Calculated properties

bare (0001) surface of α-Al$_2$O$_3$, surface Al atom (bonded to 5 O; 0.7 Å below the adsorbate-free surface's top heavy atom) beside reacted InMe3 (split into CH3In (on O) and 2 × CH3 (on Al)), 0.73 nm⁻² coverage / HSE06 ΔSCF on r2SCAN+rVV10 geometries (remark: its lab check passed, but had no case like this; other products may be lower) / Al 2p3/2 CLS relative to the substrate component -0.12 eV